First-principles data

AlZr₃C₂ in P6₃/mmc, same cell size and shape as Ti₃AlC₂ by PBEsol => DOS within ~0.4 eV of E_F 0.446 states/eV per atom
Ga₂CrS₄ in P-3m1, under biaxial strain of +1.5% in the (0001) plane, other dimensions fixed by rVV10 (remark: without LO-TO splitting) => highest-frequency Γ mode without LO–TO splitting 335 1/cm
WSc₂Y₄O₁₂ in P1 by vdW-DF2 (remark: doubtful) => average electron effective mass 4.22 mₑ
GaLi₂ in Cmcm, -2% [010] uniaxial strain by PBEsol => DOS within ~0.2 eV of E_F 0.235 states/eV per atom, E(ε) − E(0) 0.918 meV per atom, uniaxial stress σ (positive in tension) -1.049 GPa
CaMgTl2 in Fm-3m by r2SCAN => average volume per atom 26 A^3/atom
Pb₃CdS₃Se in R3m by HSE06 => calculated min. direct gap 1.120 eV
MgHgZnCdTe4 in Cm, -1% biaxial strain in the (010) plane by PBEsol => average volume per atom 32 A^3/atom
VW₃ in Fm-3m by HISS => calculated E_gap 0.0 eV
AgH4MoNS4 in I-4 by PET-OMAD-S+D3(BJ) (machine-learned potential) => average volume per atom 15 A^3/atom
SbCrO₃ in R3c by HSE06 (remark: doubtful) => heat of formation -1.7 eV/atom
GdNaSe₂ in R-3m by BLYP+U => calculated E_gap 1.7 eV
Ba2AuAl7 in P-4m2 by r2SCAN (remark: doubtful) => resistivity ρ at 300 K 59 μΩ·cm
AlZnPdTi in F-43m by PBEsol => average volume per atom 15 A^3/atom
PtMnO₄ in I4₁md by r2SCAN (remark: not the ground state) => calculated E_gap 0.0 eV
BaKAuF6 in C2 by HSE03 => calculated min. direct gap 3.406 eV
TiNi5 in Cmmm by PBEsol => DOS within ~0.2 eV of E_F 1.050 states/eV per atom, Voigt–Reuss–Hill shear modulus 94.64 GPa, VRH Young's modulus 248.3 GPa, polycrystalline Poisson's ratio ν (Hill average) 0.312, longitudinal wave speed c_L in a polycrystal 6.341 km/s, shear sound speed (polycrystalline) 3.315 km/s